HSE06 ΔSCF on r2SCAN+rVV10 geometries gives a V atom (in Cl2OV; bonded to O and 2 Cl, and to N of the surface) of the adsorbed product of the step N-H* + VOCl3 → N-VOCl2* + HCl on β-Si3N4 (0001) facet functionalized with NH2 at 6.0/nm² and NH at 6.0/nm² (adsorbed at an areal density of 0.67/nm²) (remark: its lab check passed, but had no case like this; its calibration, in a metal, may not carry over; the product may have lower forms; less sure, as electrons probably drifted into a level that the hole pulls down; less sure for a transition metal in a compound) a core-level V 2p3/2 binding energy (from the vacuum level of the adsorbate-free surface, calibrated to one measured line) of 520.39 eV.